Computed values

compound; symmetry; case; functional; remark; result
YTaN2; P63/mmc; constrained to the ScTaN2 lattice; PBEsol; -; density of states within about 0.2 eV of the Fermi level 0.036 states/eV per atom
HfTa2W3; Cmm2; -; PBEsol; -; lowest optical phonon at the zone centre (negative if imaginary) 45.95 cm⁻¹
GeSnO3; R-3c; -; LDA; doubtful: it includes the strain energy of another functional's geometry; formation energy -1.57 eV per atom
SrScIr4; F-43m; constrained to the SrYIr4 lattice; r2SCAN; -; density of states within about 0.2 eV of the Fermi level 0.895 states/eV per atom
Ru2Ga3; I4/mmm; +1.5% [100] uniaxial strain; optB88-vdW; -; volume 14.6 Å³ per atom
Mg3HgTe4; P-43m; P = 4 GPa; B1WC; -; volume 30.6 Å³ per atom
stannite-type silver zinc tin sulfide; -; +0.5% (001) biaxial strain; WC; -; lowest optical phonon at the zone centre (negative if imaginary) 33.57 cm⁻¹
CsRhS2; R-3m; -; PBEsol; -; elastic Debye temperature 312.4 K
Ba6SeSTe4; C2/m; -; PBE0; -; calculated smallest direct gap 3.208 eV
Rb2Cu2HfS4; C222; +3% [001] uniaxial strain; PBEsol; without LO-TO splitting; highest zone-center phonon frequency 382 cm⁻¹
Y2Ga3Al3; Pmmm; -; MACE-MPA-0 (machine-learned potential); -; bulk modulus 66 GPa
stannite Cu2MnSnS4; I-42m; -; PET-OMat-S (machine-learned potential); -; lowest optical phonon at the zone centre (negative if imaginary) 70.29 cm⁻¹
Mg2Zn3S3Te2; R3m; +2% uniaxial strain along [1-100]; PET-OMat-S (machine-learned potential); -; volume 25.3 Å³ per atom
Sn7C; P-43m; -; LDA; -; density of states within about 0.2 eV of the Fermi level 0.254 states/eV per atom
B2AsP; P3m1; 3 + 3 superlattice; r2SCAN; -; volume 12.7 Å³ per atom
Li3Ga; Fm-3m; -1.2% (110) biaxial strain; LDA; -; "density of states within about 0.2 eV of the Fermi level 0.376 states/eV per atom; mean Fermi velocity 8.327 10⁵ m/s; energy relative to the unstrained cell 1.123 meV/atom; mean in-plane stress, positive in tension -1.067 GPa"
HfZrTiS6; Cm; -; r2SCAN+D3(BJ); -; volume 21.4 Å³ per atom
TiMoRu3Co3; P4mm; -; PET-OMat-S (machine-learned potential); -; volume 12.9 Å³ per atom
NbTiAl10; P312; -; PBEsol; -; density of states within about 0.4 eV of the Fermi level 0.639 states/eV per atom
Sc2Se3; Immm; -; PET-OMAD-S (machine-learned potential); -; "shear modulus (Hill average) 35.74 GPa; Young's modulus (Hill average) 87.45 GPa; Poisson's ratio (Hill average) 0.224; longitudinal speed of sound in a polycrystal 4.662 km/s; transverse speed of sound in a polycrystal 2.781 km/s; elastic Debye temperature 320.0 K"
Ba2CuZnO4; P4/mmm; -; SevenNet-l3i5 (machine-learned potential); -; volume 18.1 Å³ per atom
Au2AgSn; P4/mmm; -; PET-OMat-S (machine-learned potential); -; bulk modulus 89 GPa
CaTlInBr4; Cm; -; HSE06; -; calculated band gap 3.65 eV
fluorite-type cobalt disilicide; Fm-3m; -; r2SCAN; -; "density of states within about 0.2 eV of the Fermi level 0.325 states/eV per atom; mean Fermi velocity 7.856 10⁵ m/s"
Hf3TaCN3; Pmm2; -; PBEsol; -; "lowest optical phonon at the zone centre (negative if imaginary) 102.8 cm⁻¹; electron-phonon coupling constant λ 0.845; electrons' mean free path at 300 K 4.257 nm"
Cs3NaAuI2Cl; Pm; -; DD-r2SCANH; -; calculated band gap 5.27 eV
Zr4C2SbS; P-6m2; -; PBEsol; -; "lowest optical phonon at the zone centre (negative if imaginary) 91.41 cm⁻¹; resistivity from phonons at 300 K (in the basal plane) 17.79 μΩ cm; electron-phonon coupling constant λ 0.332; electrons' mean free path at 300 K 9.672 nm"
Cd2HgBe2Se5; R3m; constrained to the Cd2HgBe2S5 lattice; r2SCAN; -; lowest optical phonon at the zone centre (negative if imaginary) -26.60 cm⁻¹
Sc2Rh4ZnGa; P4/mmm; -; r2SCAN; -; resistivity at 300 K 9.5 μΩ cm
PbCd3SSe3; Pmm2; -; GLLB-SC; -; mean electron effective mass 0.46 electron masses
LiBaBi; P-6m2; -; r2SCAN; -; mean electron effective mass 0.12 electron masses
TaAuNi2; I4/mmm; -; HSE06; -; "density of states within about 0.2 eV of the Fermi level 0.652 states/eV per atom; mean Fermi velocity 2.681 10⁵ m/s"